Simulation summary

With PBE0-D3(BJ), we obtain for gaseous W(vtms)(CO)5 (vtms: vinyltrimethylsilane) a shortest W-C distance (centre to ligand) of 1.994 Å, a longest W-C distance (centre to ligand) of 2.430 Å, an intrinsic atomic orbital charge on the central W of 0.29 e and a Bader charge on the central W of 1.52 e.